rock-salt CdS, Y on the Cd site, under the most favorable growth conditions for the defect by r2SCAN with HSE06 band edges (remark: Its formation energy is below zero at every Fermi level, so either the crystal takes up this defect in bulk, or a competing phase that would limit it isn't listed) → formation energy with Fermi level at valence band top (charge +1) -1.60 eV, formation energy with Fermi level at valence band top (charge 0) -0.37 eV
triclinic Ba1 Co1 S2(0 1 0) slab (space group P-1), terminated by S over Ba, from the bulk band edges by r²SCAN → ionization energy 3.78 eV
tetragonal O6 Sc1 Sn1 Ta1(1 1 0) slab (space group P4_2nm), terminated by 3 O over Sc2Sn2Ta2O6, from the bulk band edges by r²SCAN → ionization energy 7.81 eV
tetragonal Au2 Gd1 Si2(1 0 1) slab (space group I4/mmm), terminated by half a plane of Gd over Au by r²SCAN → moment within spheres of topmost atoms (Gd) 7.12 μB
grossite CaAl4O7, Ca self-interstitial, under the most favorable growth conditions for the defect by r2SCAN with HSE06 band edges (remark: further charges may be stable) → formation energy with Fermi level in mid gap -0.89 eV
CuAu-I ordered InGaAs2 (space group P-4m2), vacancy–Zn complex (Vac_As–Zn_Ga), chemically ordered alloy by r²SCAN → binding energy (positive if they attract) (Zn_Ga(-1) + v_As(+1) → Zn_Ga–v_As(0)) 0.63 eV
LaCrO4 (space group P21/c), neutral La vacancy, La-rich by r2SCAN+U → change of net moment -3 μB
monoclinic Ca4 Ga1 Nb1 O8(1 0 -2) slab (space group P2_1/c), terminated by Ca over O, from the bulk band edges by HSE06 → electron affinity -0.38 eV